Within optB88-vdW//rev-vdW-DF2, the reaction NiCp(NO)* → Ni(NO)* + (Cp)* on Al/Ni-terminated NiAl(110) precovered with 12.8 Al per nm² (slab cell with a surface area of 0.94 nm²) (remark: the same calculation in rev-vdW-DF2 missed its lab check on clean surfaces' barriers; the surface itself rearranges) is found to have a forward barrier E<sub>a</sub>,fwd, referenced to the adsorbed reactant of 0.01 eV and an apparent activation energy relative to the gas-phase reactant of -3.57 eV.
the decomposition of Si<sub>2</sub>H<sub>6</sub>* into SiH<sub>3</sub>SiH<sub>2</sub>* and H* over Ni/Si-terminated NiSi(010) (lattice constants ordered b < a < c) was studied in RPBE//rev-vdW-DF2 (remark: an adsorbate has partly split; further bonds break past the saddle), where its forward barrier E<sub>a</sub>,fwd, referenced to the adsorbed reactant equals 0.27 eV.
the reaction Ni(CH2CHCH2)(Cp)* → Ni(cyclo[CCHCHCHCH])(CH2CHCH2)* + H* on Si-terminated NiSi2(111) precovered with 5.2 CH2CHCH2 per nm² (slab cell with a surface area of 1.15 nm²) was studied in rev-vdW-DF2 (remark: this method missed its lab check on clean surfaces' barriers; the surface itself rearranges; the layer rearranges into a lower form than its reference; the layer has a lower arrangement that the search missed; the saddle has no imaginary mode on a rigid slab; counts from the reactant's rearranged layer; the search may have missed a lower arrangement of the layer; a lower path may have been missed), where its forward barrier E<sub>a</sub>,fwd, referenced to the adsorbed reactant equals 2.65 eV.
Within r²SCAN+rVV10//rev-vdW-DF2, the reaction SiH2Cl2* → SiHCl2* + H* on Si-terminated CoSi2(111) precovered with 3.4 acac per nm² (1.49 nm² cell, acac: acetylacetonate) (remark: the same calculation in rev-vdW-DF2 missed its lab check on clean surfaces' barriers; the surface itself rearranges; the layer rearranges into a lower form than its reference; an adsorbed state may be short-lived; the layer has a lower arrangement that the search missed; counts from the reactant's rearranged layer; the top may be too high, as its layer is in a higher form than the reactant's) is found to have a forward barrier E<sub>a</sub>,fwd, referenced to the adsorbed reactant of 2.08 eV.
dissociation of adsorbed N<sub>2</sub>H<sub>4</sub> into 2 adsorbed NH<sub>2</sub> on Mo(321) at a F precoverage of 10.8 nm⁻² (slab cell with a surface area of 1.11 nm²) was studied in r²SCAN+rVV10//rev-vdW-DF2 (remark: the same calculation in rev-vdW-DF2 missed its lab check on clean surfaces' barriers; the layer rearranges into a higher form than its reference, and a lower one may exist), where its forward barrier E<sub>a</sub>,fwd, referenced to the adsorbed reactant equals 0.91 eV.
Within optB88-vdW//rev-vdW-DF2, HCOOH* → HCOO* + H* on acac-precovered Ir(111) (1.9 acac/nm²) (1.61 nm² cell, acac: acetylacetonate) (remark: the same calculation in rev-vdW-DF2 missed its lab check on clean surfaces' barriers) is found to have a forward barrier E<sub>a</sub>,fwd, referenced to the adsorbed reactant of 0.36 eV and a reverse barrier referenced to the products adsorbed separately of 1.01 eV.
the reaction CH3CH2I* → C2H5* + I* on Ru(0001) precovered with 3.1 Me-amd per nm² (1.59 nm² cell, Me-amd: N,N'-dimethylacetamidinate) was studied in rev-vdW-DF2 (remark: this method missed its lab check on clean surfaces' barriers), where its forward barrier E<sub>a</sub>,fwd, referenced to the adsorbed reactant equals 0.29 eV and its reverse barrier referenced to the products adsorbed separately equals 1.56 eV.
SiIOCH(CH<sub>3</sub>)<sub>2</sub>(ads) → CH<sub>3</sub>CH(CH<sub>3</sub>)O(ads) + SiI(ads) on C54-TiSi<sub>2</sub>(131), Si/Ti-terminated, Miller indices referred to axes a < b < c was studied in optB88-vdW//rev-vdW-DF2 (remark: the same calculation in rev-vdW-DF2 missed its lab check), where its forward barrier E<sub>a</sub>,fwd, referenced to the adsorbed reactant equals 0.39 eV.